First-principles data

Q: What does RPBE//rev-vdW-DF2 give for the reaction WCl6* → WCl5* + Cl* on Si-terminated tetragonal WSi2(112) precovered with 3.2 N(CH3)2 per nm² (1.24 nm² cell) (remark: it may split as it lands; the top lies below the separated reactants or products)?
A: The forward barrier E_a,fwd, referenced to the adsorbed reactant is -0.03 eV.

Q: What does r2SCAN meta-GGA give for a germanium-for-zinc substitution in ZnSe (zinc selenide) (μ_tot(q = +1) = 1 μB, μ_tot(q = 0) = 0 μB)?
A: The generalised configuration coordinate offset ΔQ between the +1 and 0 charge states is 2.80 amu^½ Å and the max. atomic displacement, +1/0 is 0.13 Å.

Q: What does r2SCAN+rVV10 give for the etch step (*O)3Si(OH) + HF(g) + H2O(g) → (*O)2SiF(OH) + *OH + H2O(g) (HF breaking the Si-O back bond, with H2O as the proton's relay) on silylated a-SiO2 (OSiMe3: 2.1 nm⁻², OH: 2.1 nm⁻²) (four-coordinate Si site, Si-O = 1.60/1.61/1.62/1.65 Å in the initial state, 1.61 Å bond dissociates, 1.45 nm² periodic cell) (remark: one patch of a glass that a learned potential made; one site of one small amorphous model)?
A: The highest occupied level of the slab relative to the vacuum level before reaction is -7.00 eV, the E_LUMO (slab, before reaction, vs. vacuum) is -1.40 eV, the slab HOMO energy vs. vacuum after reaction, with any gas-phase product removed is -6.95 eV and the slab LUMO energy vs. vacuum after reaction, with any gas-phase product removed is -1.34 eV.

Task: estimate the r2SCAN ΔSCF on r2SCAN+rVV10 geometries result for a Cl atom (bonded to W, and to Si of the surface; one of 2 alike) of intact adsorbed WOCl4 on bare CoSi2(111) slab whose topmost trilayer is Si–Co–Si (at a coverage of 0.91/nm²) (remark: not checked against measurements; partly dissociated, with a bond stretched by over 18%; at best metastable, as a reacted form is lower).
Answer: Cl 2p3/2 BE shift (after adding the work function of the surface without adsorbates, reference: Cl attached to W in WOCl4 vapor) -2.03 eV, Cl 2p3/2 BE shift, initial-state part (adsorbate-free surface WF added, reference: Cl bonded to W in gas-phase WOCl4) 0.43 eV and Cl 2p3/2 BE shift due to final-state effects, referenced to Cl bound to W in WOCl4 vapor (WF of the adsorbate-free surface added to the BE) -2.46 eV

Task: estimate the r2SCAN ΔSCF result for a Ta atom (bonded to 1 O at 2.04 Å and 5 N at 2.07 to 2.31 Å; bonded to the added O; 2.1 Å into the electrode from the electrode's outer plane) at interstitial O (3.3 Å into the electrode from the electrode's outer plane) in a stack of amorphous SiO2 film with TaN(001) top and bottom electrodes and 4.0 × 10¹⁴ cm⁻² of extra oxygen (remark: atoms' shifts narrowly missed their lab check; one small model of the interface; includes a wider rearrangement of the stack).
Answer: change in the same atom's Ta 4f binding energy on introducing the defect 0.45 eV

Q: What does RPBE//rev-vdW-DF2 give for the reaction Ru(CH2CHCH2)2(cod)* → Ru(CH2CHCH2)(cod)* + CH2CHCH2* on Ru(0001) precovered with 7.5 O per nm² (1.59 nm² cell, cod: 1,5-cyclooctadiene) (remark: the saddle is mainly another motion than the bond's breaking; the reactant is unbound in this method, so this means little)?
A: The forward barrier E_a,fwd, referenced to the adsorbed reactant is 0.99 eV.

Task: estimate the r2SCAN on HSE06 geometries result for a niobium-for-gallium substitution in monoclinic gallium oxide (charge +1, spin 1/2, on the Ga site with 6 O at a mean 2.00 Å, about Cs symmetry, nucleus: Ga with 4 O at 1.82 to 1.85 Å, 3.35 Å from the atom with the most spin, mean of 2 alike).
Answer: ⁶⁹Ga nuclear quadrupole coupling eQV_zz/h 16.1 MHz and local spin population from Voronoi analysis 0.006 electrons

Task: estimate the HSE06//r2SCAN+rVV10 result for the (0001) surface of AlN, three quarters of its topmost aluminum atoms capped by OH and the remainder by H2O, following adsorption of 1.0 HCl per square nanometer (A = 1.00 nm² per surface cell) (remark: a rebuilt layer, which a real surface needn't reach; the polar slab has an unscreened field; the starting surface has a lower form).
Answer: highest occupied state of the slab's upper half relative to the vacuum level -8.14 eV and conduction band minimum of the slab's upper half relative to vacuum -2.34 eV

Task: estimate the r2SCAN meta-GGA result for an O atom (bonded to 1 In and 2 Ga; 2.99 Å from the defect) at interstitial H (charge -1; as H on metal; nearest metals Ga at 1.5 Å, Ga at 2.6 Å, Ga at 2.9 Å, In at 2.9 Å and Ga at 3.0 Å) in In-Ga-O in the amorphous phase (In:Ga at. ratio 1:1) (remark: such values missed their lab check; a learned potential made the glass; usually not the lowest form at this charge; includes a lasting rearrangement of the glass).
Answer: ¹⁷O quadrupolar coupling constant C_Q 5.37 MHz and asymmetry parameter η of the electric field gradient tensor 0.69

Task: estimate the binary-encounter-Bethe (BEB) theory on G0W0 levels//ωB97X-D3(BJ) result for gaseous TiCl4(NH3) (name: amminetetrachlorotitanium) (remark: not checked against measurements).
Answer: Maxwellian EII rate coefficient at kT_e = 2 eV 4.1e-16 m³/s, Maxwellian EII rate coefficient at kT_e = 3 eV 3.9e-15 m³/s, Maxwellian EII rate coefficient at kT_e = 5 eV 2.8e-14 m³/s and Maxwellian EII rate coefficient at kT_e = 10 eV 1.5e-13 m³/s

Task: estimate the r2SCAN meta-GGA result for an O atom (bonded to 1 Hf at 2.10 Å and 3 Mo at 2.11 to 2.29 Å; 2.2 Å from the defect's centre; 1.5 Å into the monoclinic HfO2(010) from the electrode's outer plane) at an O vacancy (1.7 Å into the monoclinic HfO2(010) from the electrode's outer plane) in a stack of Mo(110)/monoclinic HfO2(010)/Mo(110) with an excess of 5.6 O atoms nm⁻² (remark: one small model of the interface).
Answer: Bader charge on O in the ground state -1.28 e and electron gain on the core-hole atom in bands within about 1 eV of the Fermi level -0.01

Task: estimate the r2SCAN meta-GGA result for substitutional tin next to a carbon self-interstitial in C (carbon) (space group Fd-3m) (charge -2, Cs symmetry, further mode above the host's phonon bands: the only one calculated, largest on a C with 4 C as neighbours) (remark: the defect has a further local mode, which wasn't calculated).
Answer: vibrational frequency in the harmonic approximation 2907 cm-1

Task: estimate the r2SCAN + transition-state theory with a kT/h prefactor result for V_O near the SiO2/polar-face 4H-SiC interface (model 4) (5.1 Å into the amorphous SiO2 from interface 1, the Si face, (0001), of 4H-SiC against SiO2, total charge 0, reaction: Si-Si + a free H atom → Si• + H-Si, or a bridge of H) (remark: one path at one site in one model; may include a change elsewhere in the stack; not checked against measurements).
Answer: log10(k_rev/s⁻¹) with zero-point energy correction at 125 °C -14.7 and log10(k_rev/s⁻¹) with zero-point energy correction at 400 °C -3.2

Q: What does PBEsol ΔSCF on r2SCAN+rVV10 geometries give for a C atom (bonded to 3 H and C; one of 6 alike) of intact adsorbed Mo(NtBu)2(NMe2)2 on hydroxylated monoclinic HfO2(-111), with 2.3 terminal OH and 2.3 bridging OH per nm² (coverage 0.57 per nm²) (remark: its lab check passed, but had no case like this)?
A: The BE(C 1s) relative to E_vac of the surface prior to adsorption (single-line experimental calibration) is 289.80 eV.

Q: What does HSE06 on r2SCAN geometries give for an O atom (bonded to 2 In and 1 Ga; 3.06 Å from the defect) at interstitial H (charge +1; as a hydroxyl; nearest metals In at 2.7 Å, Zn at 2.9 Å, In at 3.0 Å, Zn at 3.0 Å and In at 3.0 Å) in amorphous 2:2:1 indium-gallium-zinc oxide (remark: such values missed their lab check; a learned potential made the glass; includes a lasting rearrangement of the glass)?
A: The ¹⁷O quadrupolar coupling constant C_Q is 5.22 MHz.

Task: estimate the HSE06 hybrid DFT result for Cd on Ga's site next to In on Ga's site in wurtzite GaN (space group P63mc) (charge +1, spin 1, about C1 symmetry, nucleus: In with 4 N at 2.10 to 2.12 Å, part of the defect, 5.15 Å from the atom with the most spin) (remark: the isotropic part lacks core polarization).
Answer: principal ¹¹⁵In hyperfine coupling constant of smallest magnitude -76.0 MHz, principal ¹¹⁵In hyperfine coupling constant of intermediate magnitude -82.9 MHz and largest-magnitude principal component of the indium-115 hyperfine interaction -83.8 MHz

Task: estimate the HSE06 hybrid DFT result for a calcium-for-aluminum substitution next to interstitial copper in corundum (alumina) (charge +1, spin 1/2, about C1 symmetry, nucleus: Cu with 6 O at 1.86 to 2.03 Å and 2 Al at 2.23 to 2.27 Å, part of the defect and with the most spin) (remark: transition-metal guests' couplings missed their lab check; the orbital term is left out, and may be large).
Answer: axial hyperfine parameter b of copper-63 (A∥ = a_iso + 2b) 284 MHz

Q: What does rev-vdW-DF2 give for CH2CHCC* on TiSi2(131) (C54 phase, Si/Ti termination, cell with a < b < c)?
A: The closest C(ads)–Ti(surf) contact is 1.98 Å, the closest C(ads)–Si(surf) contact is 1.90 Å, the length of the longest C-C bond within the adsorbed species is 1.45 Å and the r_max(C–H), adsorbate-internal bonds is 1.10 Å.

Q: What does HSE06 hybrid DFT give for interstitial iron in gamma-indium monoselenide (space group R3m)?
A: The shortest Fe–Se separation, defect charge +2 is 2.66 Å and the shortest Fe–Se separation, defect charge +1 is 2.62 Å.

Task: estimate the RPBE result for Ta at the Σ9 (114)[1-10] symmetric tilt grain boundary in fcc Rh (0.82 solute atoms per nm²) (remark: the same calculation in r2SCAN missed its lab check).
Answer: solute segregation energy from its most stable site in bulk Rh to the most favourable segregation site (negative for exothermic segregation) -0.36 eV

Q: What does ωB97M-V//ωB97X-D3(BJ) give for the abstraction reaction RuH2(PF3)4 + OH → RuH(PF3)4 + H2O in the gas phase (remark: this method missed its lab check on transition metals' reaction enthalpies)?
A: The enthalpy of reaction at 298 K is -164.4 kJ/mol, the ΔG of reaction at 100 °C and 1 bar is -167.9 kJ/mol, the ΔG of reaction at 200 °C and 1 bar is -168.7 kJ/mol, the ΔG of reaction at 300 °C and 1 bar is -169.4 kJ/mol and the ΔG of reaction at 400 °C and 1 bar is -170.0 kJ/mol.

Q: What does HSE06 hybrid DFT give for a zinc-for-germanium substitution in rutile germanium dioxide (space group P42/mnm) (charge -1, spin 1/2, about D2h symmetry, nucleus: Ge with 6 O at 1.87 to 1.91 Å, 5.32 Å from the atom with the most spin, mean of 4 alike) (remark: the isotropic part lacks core polarization)?
A: The isotropic hyperfine coupling A_iso of the ⁷³Ge nucleus is 0.72 MHz and the ⁷³Ge dipolar hyperfine constant T (A∥ = a_iso + 2T) is -0.03 MHz.

Q: What does TASK give for W on Hf's site near the interface of amorphous HfO2 on amorphous SiO2 (0.3 Å into the amorphous HfO2 from interface 2, at a site bonded to 7 O) (remark: one site in one model; not converged with the cell's size; the same calculation in HSE06 missed its lab check)?
A: The +2/+1 CTL referenced to the VBM of amorphous HfO2 is 2.18 eV and the +1/0 CTL referenced to the VBM of amorphous HfO2 is 2.80 eV.

Task: estimate the PBEsol on HSE06 geometries result for Tc on Mg's site in MgO (space group Fm-3m) (charge 0, spin 1/2, about D4h symmetry, nucleus: Mg with 6 O at 2.09 to 2.12 Å, 2.99 Å from the atom with the most spin, mean of 4 alike) (remark: the isotropic part lacks core polarization).
Answer: A_iso(²⁵Mg) -0.97 MHz and b(²⁵Mg) = (A∥ − a)/2 -0.17 MHz